compound; system; theory; remark; mean Os nearest-neighbour bond length [Å]; length of the shortest bond to osmium [Å]; length of the longest bond between osmium and its nearest neighbours [Å]; Os off-centering distance [Å]; mean undoped-host bond length at the substitution site [Å]; average relative lattice constant change expected on relaxing the supercell [%]
2H-MoSe2 (P63/mmc) with a substitutional Os_Mo density of 6.7×10²⁰ cm⁻³ (4.17% of the Mo sublattice); bulk layered crystal, periodic array of neutral dopants, at the undoped r2SCAN+rVV10 lattice, site symmetry mm2; r2SCAN+rVV10; "not checked against measurements; another form is close in energy, and other methods may prefer it"; 2.502; 2.436; 2.535; 0.31; 2.530; 0.029